Computed values

| crystal | case | functional | remark | result |
|---|---|---|---|---|
| regular Si-Si bond site in the near-interface region of SiO2 on (001)-oriented Si0.5Ge0.5 pseudomorphically strained to Si | 1.4 Å into the Si0.5Ge0.5 from interface 1, at a site bonded to 1 Ge + 1 O + 2 Si | HSE06 | one site in one model; one charge is only metastable; this method missed its lab check | ε_vert(-1→0) − E_VBM(Si0.5Ge0.5) 0.70 eV; relaxation energy after the vertical transition from charge -1 to 0 0.17 eV; ΔQ (0/-1) 3.0 amu^½ Å |
| a Si dangling bond (backed by one Ge, one O and one Si) near the interface of HfO2/SiO2 on Si0.5Ge0.5(001) strained to Si | 0.4 Å into the Si0.5Ge0.5 from interface 4, the lower (001) face of Si0.5Ge0.5 against SiO2 | HSE06 | one site in one model; one charge is only metastable; this method failed its lab check on Si and SiC | ε_vert(+1→0) − E_VBM(Si0.5Ge0.5) 0.43 eV; relaxation energy after the vertical transition from charge +1 to 0 0.60 eV; ΔQ (+1/0) 3.8 amu^½ Å |